{"compound": "near-interfacial V_O defect (neighbor substitution: 2 Hf → 2 Al) in the all-amorphous HfO2/In2O3 heterostructure", "system": "2.0 Å into the amorphous HfO2 from interface 1", "method": "DFT (r2SCAN)", "remark": "one site in one model; shallow levels aren't counted; the defect moves or rebonds away from this site; a nearby site is lower; a lower state of another sort isn't counted; includes a wider rearrangement of the stack", "stable charge state at the a-In2O3 VBM [e]": 2, "stable charge state at the CBM of amorphous In2O3 [e]": 0.00}